| Compound | Symmetry | Method | Result | measured |
|---|---|---|---|---|
| CuCrO2 | P63/mmc | r2SCAN meta-GGA | computed Eg 2.05 eV | CuCrO2 (R-3m): band gap 3.2 eV |
| barium aluminum nitride (Ba3Al3N5) | #2 | diffusion Monte Carlo on cohesion (with LDA's fixed nodes) | DMC cohesive energy 4.86 eV/atom | - |
| Y2Co3P4 | P-4m2 | r2SCAN meta-GGA | cell volume per atom 14.9 Å3/atom | - |
| potassium thallium selenide (KTlSe3) | #36 | r2SCAN meta-GGA | crystal density 5.26 g/cm3; signed distance to the hull of all other phases (positive above) 16 meV per atom; cohesive energy Ec 2.73 eV/atom | - |